a (110)-oriented ordered Cd0.75Zn0.25Se surface (P-43m, #215) was studied in band alignment in G0W0 (on r2SCAN's bands), where its ionisation energy by G0W0 equals 6.85 eV and its electron affinity by G0W0 at the most stable face equals 4.96 eV.
Within band alignment in G0W0 (on r2SCAN's bands), the (110) surface of Bi2WO6 (Aea2) (remark: a learned potential puts a cut that couldn't be used 0.11 J/m² lower) is found to have an ionisation energy by G0W0 of 7.04 eV, an electron affinity by G0W0 of 3.61 eV, a barrier for holes from GaAs by G0W0 at the most stable face of 1.31 eV, a limiting barrier from GaAs by G0W0 of 0.55 eV and a barrier for electrons from GaAs by G0W0 at the most stable face of 0.55 eV.
The (110) surface of Pr3Si6N11 (P4bm) (atoms: as cut) was studied in band alignment in G0W0 (on r2SCAN's bands) (remark: 4f levels left out), where its ionisation energy by G0W0 equals 5.03 eV and its electron affinity by G0W0 equals 0.33 eV.
Within band alignment in G0W0 (on r2SCAN's bands), a (001)-oriented Au1 Bi2 O4 Pr1 surface (P4/mmm, #123) (remark: 4f levels left out) is found to have an ionisation energy by G0W0 of 5.95 eV, an electron affinity by G0W0 of 4.15 eV, a margin for making hydrogen at pH 7 by G0W0 of -0.12 eV, a margin for making oxygen at pH 7 by G0W0 of 0.69 eV and a limiting margin for splitting neutral water by G0W0 at the most stable face of -0.12 eV.
a (110)-oriented orthorhombic perovskite bismuth indate surface (Pna2_1, #33) was studied in band alignment in G0W0 (on r2SCAN's bands) (remark: about 0.7 eV more on a face of like energy; a learned potential puts a cut that couldn't be used 0.13 J/m² lower), where its ionisation energy by G0W0 equals 6.43 eV, its electron affinity by G0W0 equals 2.04 eV, its barrier for holes from GaAs by G0W0 at the most stable face equals 0.69 eV and its limiting barrier from GaAs by G0W0 equals 0.69 eV.
Within band alignment in G0W0 (on r2SCAN's bands), a (100)-oriented B1 Ba1 F5 surface (Pmn2_1, #31) (atoms: as cut) is found to have an ionisation energy by G0W0 of 11.05 eV and an electron affinity by G0W0 of -1.30 eV.
Within band alignment in G0W0 (on r2SCAN's bands), a (001)-oriented Mo3 Na2 O16 Te3 surface (C2, #5) is found to have an ionisation energy by G0W0 of 7.57 eV, an electron affinity by G0W0 of 3.35 eV, a margin for making hydrogen at pH 7 by G0W0 of 0.68 eV, a margin for making oxygen at pH 7 by G0W0 of 2.32 eV and a limiting margin for splitting neutral water by G0W0 at the most stable face of 0.68 eV.
Within band alignment in G0W0 (on r2SCAN's bands), a (100)-oriented CuAu-ordered In0.5Ga0.5P surface (remark: from the mean of two faces 0.3 eV apart) is found to have an ionisation energy by G0W0 of 5.97 eV and an electron affinity by G0W0 at the most stable face of 4.08 eV.